DFT results

## AgCoF6 (P-1, No. 2)
r2SCAN+U+rVV10 results
bulk modulus: 38 GPa

## Y3Cu2Ga3 (Cmcm, No. 63)
r²SCAN results
width of hyperbolic range: 0.00 eV
mean interband ε2 from 800 to 2500 nm: 37

## LaCo6Zn6 (Immm, No. 71)
r²SCAN results
states at the Fermi level per eV per atom of its element (La 5d): 0.61
states at the Fermi level per eV per atom of its element (La 4f): 0.059
states at the Fermi level per eV per atom of its element (Co 3d): 0.35
states at the Fermi level per eV per atom of its element (Zn 3d): 0.009

## LaPt2InSi (P4/nmm, No. 129)
r²SCAN results
plasma frequency: 4.86 eV
rms Fermi velocity: 5.50 ×10⁵ m/s
resistivity times mean free path: 12.2 ×10⁻¹⁶ Ω m²
lowest plasma frequency: 4.09 eV
highest plasma frequency: 5.20 eV
resistivity times mean free path along best axis: 10.6 ×10⁻¹⁶ Ω m²

## LiTlTeSe3 (Cmcm, No. 63)
r2SCAN+rVV10 results
resistivity times mean free path along worst axis: 185 ×10⁻¹⁶ Ω m²

## Ca5Si2Bi (I4/mcm, No. 140)
r²SCAN results
mean Bader basin volume (Ca): 16.5 Å³
mean Bader basin volume (Si): 39.5 Å³
mean Bader basin volume (Bi): 59.1 Å³

## Ca3Mg2Al9 (Immm, No. 71)
r²SCAN results
elastic constant (C11): 104 GPa
elastic constant (C12): 50.8 GPa
elastic constant (C13): 29.9 GPa
elastic constant (C22): 82.7 GPa
elastic constant (C23): 37.5 GPa
elastic constant (C33): 85.7 GPa

## Ti3IrS6 (R-3, No. 148)
r²SCAN results
field gradient Vzz (S): 7.52 ×10²¹ V/m²
field gradient's asymmetry (S): 0.25
quadrupole coupling size (S): 12.6 MHz
highest NQR line (S): 6.37 MHz

## Fe2TiCl8 (C2/m, No. 12)
HSE06 results
computed band gap: 1.74 eV

## SmCo(SeO3)2Cl (P-1)
HSE06 results
remark: 4f levels left out
computed band gap: 4.55 eV

## CdHf(BO3)2 (R-3, No. 148)
r²SCAN results
distance to the next valence band: 0.51 eV

## NaCoPO4 (P21/c, No. 14)
r2SCAN+U results
electrons per atom (filled shells, Co 3d): 7.2
band centre from the valence band top (filled shells, Co 3d): -2.32 eV
electrons per atom (filled shells, P 3p): 1.1
band centre from the valence band top (filled shells, P 3p): -5.65 eV
electrons per atom (filled shells, O 2p): 5.1
band centre from the valence band top (filled shells, O 2p): -3.43 eV

## TaFeNiRu (Pmmm, No. 47)
r²SCAN results
states at the Fermi level: 0.47 per eV per atom

## Y4CuSe2S (P2/m, No. 10)
r²SCAN results
interband ε2 (3 eV): 5.2
interband ε2 (5 eV): 5.1

## Pr2Cu2Cd (C2/m, No. 12)
r²SCAN results
energy of formation: -0.26 eV/atom

## Y2IrAu3Ga4 (P-4m2, No. 115)
r²SCAN results
permittivity at 633 nm (ε1): -3.5
permittivity at 633 nm (ε2): 16

## Ti3V2Zn (P4/mmm)
r²SCAN results
states at the Fermi level per eV per atom of its element (Ti 3d): 0.46
states at the Fermi level per eV per atom of its element (V 3d): 0.24
states at the Fermi level per eV per atom of its element (Zn 3d): 0.006

## LiPtRhO4 (Imma, No. 74)
r²SCAN results
field gradient Vzz (Li): 0.041 ×10²¹ V/m²
field gradient's asymmetry (Li): 0.98
quadrupole coupling size (Li): 0.039 MHz
highest NQR line (Li): 0.023 MHz
field gradient Vzz (Rh): 4.18 ×10²¹ V/m²
field gradient's asymmetry (Rh): 0.83

## TlZnGaCl4 (P21/m, No. 11)
r2SCAN+rVV10 results
field gradient Vzz (Ga): -2.83 ×10²¹ V/m²
field gradient's asymmetry (Ga): 0.40
quadrupole coupling size (Ga): 11.7 MHz
highest NQR line (Ga): 6.00 MHz

## Mn5Ga (Cmmm, No. 65)
r²SCAN results
net moment: 0.00 μB/atom

## RuPt2Sn4 (R-3m, No. 166)
r²SCAN results
unscreened plasma energy of free electrons: 5.20 eV
least unscreened plasma energy over polarisations: 3.73 eV
lowest plasmon: 15.05 eV
sunlight absorbed by an opaque piece: 42 %
daylight through a 10 nm film: 25 %
width of hyperbolic range: 0.00 eV

## Mn2ZrF8 (I-4, No. 82)
HSE06 results
computed least direct gap: 5.87 eV

## La5Ga2Sb (I4/mcm, No. 140)
r²SCAN results
energy of formation: -0.76 eV/atom

## Y2Te4SO14 (P-1, No. 2)
r²SCAN results
elastic constant (C44): 32.0 GPa
elastic constant (C55): 23.1 GPa
elastic constant (C66): 20.6 GPa
elastic constant (C14): 0.2 GPa
elastic constant (C15): 4.1 GPa
elastic constant (C16): 3.4 GPa

## TiS3 (Cmcm, No. 63)
r2SCAN+rVV10 results
remark: elastically unstable
elastic constant (C44): 19.0 GPa
elastic constant (C55): 31.4 GPa
elastic constant (C66): -10.4 GPa

## NH4ZnBP2O8 (P-1)
r²SCAN results
bulk modulus: 46 GPa

## Rb2TaSCl5 (I4mm, No. 107)
r2SCAN+rVV10 results
mean electron mass: 1.80 m_e

## K2NiF4-type K2FeF4
r2SCAN+U results
mean Bader basin volume (K): 19.5 Å³
mean Bader basin volume (Fe): 9.2 Å³
mean Bader basin volume (F): 15.6 Å³

## K2ThSeS2 (C2/m, No. 12)
r2SCAN+rVV10 results
nearest neighbours (Th–S): 2.79 Å
nearest neighbours (Th–Se): 2.95 Å
nearest neighbours (K–Se): 3.10 Å
nearest neighbours (K–S): 3.12 Å

## InSnBr3 (R-3, No. 148)
r2SCAN+SOC results
valence spin splitting: 0.00 meV
valence spin splitting coefficient α: 0.00 eV Å
conduction spin splitting: 0.00 meV
conduction spin splitting coefficient α: 0.00 eV Å

## Cu2CoO4 (Fd-3m, No. 227)
HSE06 results
computed least direct gap: 1.80 eV

## La2Ni3InGe4 (P-4m2, No. 115)
r²SCAN results
mean interband ε2 from 800 to 2500 nm: 24